Task: estimate the r2SCAN result for BaRh$_5$Sb$_3$ (Cmcm).
Answer: unscreened intraband plasma energy 2.09 eV, smallest principal Drude plasma energy ħω_p 1.60 eV, lowest plasmon energy 13.32 eV, plasmonic quality factor −ε$_1$/ε$_2$ at 633 nm 0.19, absorptance averaged over the solar spectrum in the opaque limit 44 % and visible transmittance T$_{vis}$ at a film thickness of 10 nm 27 %

Q: What does r2SCAN give for V4WRu (Cmmm)?
A: The unscreened intraband plasma energy is 5.64 eV, the smallest principal Drude plasma energy ħω_p is 5.09 eV, the lowest plasmon energy is 10.84 eV, the absorptance averaged over the solar spectrum in the opaque limit is 35 %, the visible transmittance T$_{vis}$ at a film thickness of 10 nm is 11 % and the width of the photon-energy range with hyperbolic dispersion is 0.00 eV.

Q: What does r2SCAN give for Ca2Ni3IrGe4 (P-4m2)?
A: The unscreened intraband plasma energy is 4.32 eV, the smallest principal Drude plasma energy ħω_p is 2.57 eV, the lowest plasmon energy is 16.12 eV, the plasmonic quality factor −ε$_1$/ε$_2$ at 633 nm is 0.49, the absorptance averaged over the solar spectrum in the opaque limit is 38 % and the visible transmittance T$_{vis}$ at a film thickness of 10 nm is 35 %.

Task: estimate the r2SCAN result for Ag2Zn (I4/mmm).
Answer: unscreened intraband plasma energy 9.17 eV, smallest principal Drude plasma energy ħω_p 9.00 eV, plasmonic quality factor −ε$_1$/ε$_2$ at 633 nm 6.9, absorptance averaged over the solar spectrum in the opaque limit 12 %, visible transmittance T$_{vis}$ at a film thickness of 10 nm 51 % and width of the photon-energy range with hyperbolic dispersion 0.00 eV

Task: estimate the r2SCAN result for Cu2Au7Ga2 (C2/m).
Answer: unscreened intraband plasma energy 6.16 eV, smallest principal Drude plasma energy ħω_p 5.89 eV, plasmonic quality factor −ε$_1$/ε$_2$ at 633 nm 1.5, absorptance averaged over the solar spectrum in the opaque limit 24 %, visible transmittance T$_{vis}$ at a film thickness of 10 nm 35 % and width of the photon-energy range with hyperbolic dispersion 0.00 eV

Q: What does r2SCAN give for Ni$_{21}$Sb$_2$P$_6$ (Fm-3m)?
A: The unscreened intraband plasma energy is 1.56 eV, the lowest plasmon energy is 20.48 eV, the absorptance averaged over the solar spectrum in the opaque limit is 44 %, the visible transmittance T$_{vis}$ at a film thickness of 10 nm is 25 % and the average imaginary part of the interband relative permittivity (800–2500 nm) is 46.

Task: estimate the r2SCAN result for PtCuIn$_4$ (P4/mmm).
Answer: unscreened intraband plasma energy 7.39 eV, smallest principal Drude plasma energy ħω_p 7.20 eV, lowest plasmon energy 12.34 eV, plasmonic quality factor −ε$_1$/ε$_2$ at 633 nm 0.53, absorptance averaged over the solar spectrum in the opaque limit 25 % and visible transmittance T$_{vis}$ at a film thickness of 10 nm 24 %

Task: estimate the r2SCAN result for Ba$_2$Mg$_3$Al (R-3m).
Answer: unscreened intraband plasma energy 3.37 eV, smallest principal Drude plasma energy ħω_p 3.19 eV, lowest plasmon energy 9.38 eV, plasmonic quality factor −ε$_1$/ε$_2$ at 633 nm 0.46, absorptance averaged over the solar spectrum in the opaque limit 36 % and visible transmittance T$_{vis}$ at a film thickness of 10 nm 35 %

Task: estimate the r2SCAN result for TiNiRhIn (I-4m2).
Answer: unscreened intraband plasma energy 2.02 eV, smallest principal Drude plasma energy ħω_p 1.61 eV, lowest plasmon energy 13.13 eV, absorptance averaged over the solar spectrum in the opaque limit 45 %, visible transmittance T$_{vis}$ at a film thickness of 10 nm 17 % and width of the photon-energy range with hyperbolic dispersion 0.00 eV

Task: estimate the r2SCAN result for SrCuAs2 (Cmcm).
Answer: unscreened intraband plasma energy 5.51 eV, smallest principal Drude plasma energy ħω_p 1.39 eV, lowest plasmon energy 14.28 eV, absorptance averaged over the solar spectrum in the opaque limit 45 %, visible transmittance T$_{vis}$ at a film thickness of 10 nm 49 % and width of the photon-energy range with hyperbolic dispersion 1.12 eV

Q: What does r2SCAN give for Pd$_9$PtGa$_2$ (P4/mmm)?
A: The unscreened intraband plasma energy is 3.68 eV, the smallest principal Drude plasma energy ħω_p is 3.16 eV, the plasmonic quality factor −ε$_1$/ε$_2$ at 633 nm is 0.63, the absorptance averaged over the solar spectrum in the opaque limit is 31 %, the visible transmittance T$_{vis}$ at a film thickness of 10 nm is 23 % and the width of the photon-energy range with hyperbolic dispersion is 0.00 eV.

Task: estimate the r2SCAN result for Ir$_2$Zn$_2$B (Cmcm).
Answer: unscreened intraband plasma energy 3.44 eV, smallest principal Drude plasma energy ħω_p 1.73 eV, lowest plasmon energy 21.94 eV, absorptance averaged over the solar spectrum in the opaque limit 49 %, visible transmittance T$_{vis}$ at a film thickness of 10 nm 28 % and width of the photon-energy range with hyperbolic dispersion 0.00 eV

Task: estimate the r2SCAN result for Hf$_5$Ru$_6$Ga (Immm).
Answer: unscreened intraband plasma energy 3.73 eV, smallest principal Drude plasma energy ħω_p 3.53 eV, lowest plasmon energy 15.39 eV, absorptance averaged over the solar spectrum in the opaque limit 49 %, visible transmittance T$_{vis}$ at a film thickness of 10 nm 22 % and width of the photon-energy range with hyperbolic dispersion 0.00 eV

Q: What does r2SCAN give for MgNiBi (P4/nmm)?
A: The unscreened intraband plasma energy is 4.16 eV, the smallest principal Drude plasma energy ħω_p is 3.59 eV, the lowest plasmon energy is 14.29 eV, the absorptance averaged over the solar spectrum in the opaque limit is 53 %, the visible transmittance T$_{vis}$ at a film thickness of 10 nm is 34 % and the width of the photon-energy range with hyperbolic dispersion is 0.00 eV.

Q: What does r2SCAN give for Y2RuPt (P4/mmm)?
A: The unscreened intraband plasma energy is 4.05 eV, the smallest principal Drude plasma energy ħω_p is 3.38 eV, the lowest plasmon energy is 11.97 eV, the plasmonic quality factor −ε$_1$/ε$_2$ at 633 nm is 0.27, the absorptance averaged over the solar spectrum in the opaque limit is 39 % and the visible transmittance T$_{vis}$ at a film thickness of 10 nm is 31 %.

Q: What does r2SCAN give for Ca3CuIn3Si2 (P-62m)?
A: The unscreened intraband plasma energy is 3.03 eV, the smallest principal Drude plasma energy ħω_p is 2.93 eV, the lowest plasmon energy is 12.86 eV, the absorptance averaged over the solar spectrum in the opaque limit is 43 %, the visible transmittance T$_{vis}$ at a film thickness of 10 nm is 16 % and the width of the photon-energy range with hyperbolic dispersion is 0.00 eV.

Q: What does r2SCAN give for Zr$_6$TiGa$_2$ (P-62m)?
A: The unscreened intraband plasma energy is 2.86 eV, the lowest plasmon energy is 16.08 eV, the plasmonic quality factor −ε$_1$/ε$_2$ at 633 nm is 0.13, the absorptance averaged over the solar spectrum in the opaque limit is 41 %, the visible transmittance T$_{vis}$ at a film thickness of 10 nm is 23 % and the width of the photon-energy range with hyperbolic dispersion is 0.00 eV.

Q: What does r2SCAN give for Ti$_3$Nb$_4$Mo$_2$ (C2/m)?
A: The unscreened intraband plasma energy is 4.32 eV, the smallest principal Drude plasma energy ħω_p is 3.25 eV, the lowest plasmon energy is 10.63 eV, the plasmonic quality factor −ε$_1$/ε$_2$ at 633 nm is 0.17, the absorptance averaged over the solar spectrum in the opaque limit is 33 % and the visible transmittance T$_{vis}$ at a film thickness of 10 nm is 17 %.

Q: What does r2SCAN+rVV10 give for ThAsTe (P4/nmm)?
A: The unscreened intraband plasma energy is 4.49 eV, the smallest principal Drude plasma energy ħω_p is 0.82 eV, the lowest plasmon energy is 16.33 eV, the absorptance averaged over the solar spectrum in the opaque limit is 55 %, the visible transmittance T$_{vis}$ at a film thickness of 10 nm is 47 % and the width of the photon-energy range with hyperbolic dispersion is 1.04 eV.

Task: estimate the r2SCAN result for La$_3$Ni$_2$PdSn$_3$ (P-62m).
Answer: unscreened intraband plasma energy 2.07 eV, smallest principal Drude plasma energy ħω_p 1.62 eV, lowest plasmon energy 13.33 eV, absorptance averaged over the solar spectrum in the opaque limit 45 %, visible transmittance T$_{vis}$ at a film thickness of 10 nm 21 % and width of the photon-energy range with hyperbolic dispersion 0.00 eV

Q: What does r2SCAN give for Au$_4$AlSn$_5$ (C2/m)?
A: The unscreened intraband plasma energy is 5.58 eV, the smallest principal Drude plasma energy ħω_p is 3.82 eV, the lowest plasmon energy is 11.25 eV, the plasmonic quality factor −ε$_1$/ε$_2$ at 633 nm is 0.70, the absorptance averaged over the solar spectrum in the opaque limit is 26 % and the visible transmittance T$_{vis}$ at a film thickness of 10 nm is 18 %.

Q: What does r2SCAN give for ZrPtZn$_3$ (P2$_1$/m)?
A: The unscreened intraband plasma energy is 4.11 eV, the smallest principal Drude plasma energy ħω_p is 3.55 eV, the lowest plasmon energy is 14.47 eV, the plasmonic quality factor −ε$_1$/ε$_2$ at 633 nm is 0.02, the absorptance averaged over the solar spectrum in the opaque limit is 43 % and the visible transmittance T$_{vis}$ at a film thickness of 10 nm is 26 %.

Q: What does r2SCAN give for La2Ru2In (C2/c)?
A: The unscreened intraband plasma energy is 2.29 eV, the smallest principal Drude plasma energy ħω_p is 1.60 eV, the lowest plasmon energy is 10.68 eV, the absorptance averaged over the solar spectrum in the opaque limit is 44 %, the visible transmittance T$_{vis}$ at a film thickness of 10 nm is 18 % and the width of the photon-energy range with hyperbolic dispersion is 0.00 eV.

Q: What does r2SCAN give for ScTi$_2$Sn (Cmcm)?
A: The unscreened intraband plasma energy is 1.76 eV, the smallest principal Drude plasma energy ħω_p is 0.98 eV, the lowest plasmon energy is 15.51 eV, the absorptance averaged over the solar spectrum in the opaque limit is 44 %, the visible transmittance T$_{vis}$ at a film thickness of 10 nm is 21 % and the width of the photon-energy range with hyperbolic dispersion is 0.00 eV.